Simulation summary

Formula; Symmetry; Case; Method; Remark; Result
antipolar orthorhombic (Pbca) Hf0.5Zr0.5O2 with S on 6.25% of the anion sites; -; stress-free, one quasi-random Hf16Zr16O60S4 cell; PBEsol; not checked against measurements; energy relative to the polar o-phase (Pca2_1) -13.1 meV per formula unit
bare WC(0001), ending in W; -; ordered monolayer of the carboxylic acid C19H38O2 (R-COOH → RCOO* + ½ H2, R = octadecyl); BEEF-vdW on rev-vdW-DF2 geometries; "this kind of calculation missed its lab check; at one density or more, a carboxylate has bent over, and binds through its carbon too"; surface density that minimises the energy per adsorbed molecule (3.9, 4.55 and 5.47 compared) 3.90 molecules/nm²
SiCl adsorbed on Rh(100); -; 1.16 nm² cell; r2SCAN+rVV10//rev-vdW-DF2; "at best metastable in rev-vdW-DF2; a forced packing, past saturation"; adlayer formation energy per adsorbate at 11.2 nm⁻², from SiH4(g), HCl(g) and H2(g) -3.03 eV
AlOF (amorphous); -; ligand transfer F* + SOCl2 → Cl* + SOFCl, which hands Cl to a top Al atom (originally bonded to 4 F and 2 O), 1.39 nm² cell; transition-state theory on r2SCAN+rVV10; "this method missed its lab check on barriers; a higher saddle may lie on the way; a lower path may exist; one site of one small amorphous model; the barrier may be largely the molecule's release from another site; the starting site has a lower form"; "log10 of the reaction rate per free site (s⁻¹) from the gas at 1 Torr and 150 °C -6.0; log10 of the reaction rate per free site (s⁻¹) from the gas at 1 Torr and 250 °C -4.9; log10 of the reaction rate per free site (s⁻¹) from the gas at 1 Torr and 350 °C -4.1; log10 of the rate coefficient in s⁻¹ for crossing the activation barrier from the adsorbed state, 150 °C -4.4; log10 of the rate coefficient in s⁻¹ for crossing the activation barrier from the adsorbed state, 250 °C -1.2; log10 of the rate coefficient in s⁻¹ for crossing the activation barrier from the adsorbed state, 350 °C 1.0"
molybdenum(IV) sulfide; P63/mmc; 2H polytype, in shear on (0001) along [2-1-10], other stresses relaxed; rev-vdW-DF2; not checked against measurements; engineering shear strain at peak shear stress 7.0 %
indium(III) phosphide; F-43m; Cu on In's site at the P core of the perfect 60° dislocation, Burgers vector 1/2⟨110⟩, line along ⟨110⟩, glide plane (111), core structure: glide set, with a 5/7 ring and a single period, one defect per 16.7 Å of line; r2SCAN; -; "nearest-neighbor distance of Cu at the dislocation core, charge state +2 2.27 angstrom; Löwdin atomic charge of Cu at the dislocation core (defect charge state +2) 0.68 e; distance from the dislocation core center to the most stable site, q = +2 1.3 angstrom; excess Voronoi cell volume in the defect-free core at its preferred segregation site (charge state +2) -2.5 %"
amorphous In3GaZn2O8 capped with amorphous Al2O3; -; "In atom (bonded to 4 O at 2.06 to 2.35 Å and 1 C at 2.17 Å; bonded to the added C; 0.8 Å into the amorphous In3GaZn2O8 from the interface) at C on O's site with added H (charge +5; 0.7 Å into the amorphous In3GaZn2O8 from the interface) in a stack"; PBEsol ΔSCF on HSE06 geometries; "atoms' shifts narrowly missed their lab check; one small model of the interface; includes a wider rearrangement of the stack; an unsure alignment; atoms move off their sites"; "In 3d core-level shift relative to the same atom in the defect-free structure 0.37 eV; ΔE_B^initial(In 3d) vs. the same atom without the defect 0.53 eV; final-state contribution to the In 3d core-level shift relative to the same atom without the defect -0.16 eV"
gaseous TiH2F2; -; name: difluorodihydridotitanium; G0W0@ωB97X-D3(BJ)//ωB97X-D3(BJ); not checked against measurements; "ionization energy of occupied level 1, counted from the highest, degenerate levels grouped 12.0 eV; ionization energy of occupied level 2, counted from the highest, degenerate levels grouped 12.4 eV; ionization energy of occupied level 3, counted from the highest, degenerate levels grouped 15.6 eV; ionization energy of occupied level 4, counted from the highest, degenerate levels grouped 15.9 eV; ionization energy of occupied level 5, counted from the highest, degenerate levels grouped 16.5 eV; ionization energy of occupied level 6, counted from the highest, degenerate levels grouped 36.5 eV"
alpha-quartz SiO2; P3221; Al on Si's site next to F on O's site, in its lowest form at each charge; HSE06; not checked against measurements; "relaxation volume ΔV_rel of the 0 charge state 9.9 Å³; rate of change of formation energy with (001) in-plane biaxial tensile strain at charge 0 -38 meV/%; strain derivative of the defect formation energy for uniaxial stress along [100] (tensile strain positive), charge state 0, minimum over defect orientations -29 meV/%; highest slope of formation energy vs. tensile strain among defect orientations, uniaxial stress along [100], charge 0 -4 meV/%"
the reaction CH3NC(CH3)NCH2* → CH3NC(CH3)N* + CH2* on Ni/Si-terminated NiSi(010) (axes b < a < c); -; -; RPBE//rev-vdW-DF2; not checked against measurements; surface reaction energy ΔE, each adsorbate in its own cell -0.23 eV
β-Si3N4(10-10) with 4.5 NH2 and 4.5 NH per nm²; -; "etch step (*N)2SiF2 + HCl(g) → (*N)SiClF2 + *NH (HCl breaking the Si-N back bond; once the site has reacted with 1 HF), 1.32 nm² cell"; r2SCAN+rVV10; "the saddle covers only a later part of the step; charges from the smooth valence density"; "Bader charge of the reacting N atom at the transition state -1.98 e; Bader charge of the reacting Si atom at the transition state 3.06 e; Bader charge of the reacting Cl atom at the transition state -0.72 e; Bader charge of the reacting H atom at the transition state 0.46 e"
reaction SiH2I2* → SiH2I* + I* on Ru/Si-terminated CsCl-type RuSi(110) precovered with 12.3 F per nm²; -; 0.97 nm² cell; harmonic transition-state theory on RPBE//rev-vdW-DF2; "the surface itself rearranges; the layer rearranges into a lower form than its reference; an adsorbed state may be short-lived; it may split as it lands; the layer has a lower arrangement that the search missed; counts from the reactant's rearranged layer; the top may be too high, as its layer is in a higher form than the reactant's; may include a further rebuilding of the surface; only an estimate, as no saddle converged; further bonds break past the saddle; the reactant is unbound in this method, so this means little"; "log10 of the forward rate constant in s⁻¹ at 200 °C -9.6; log10 of the forward rate constant in s⁻¹ at 300 °C -5.9; log10 of the forward rate constant in s⁻¹ at 400 °C -3.3"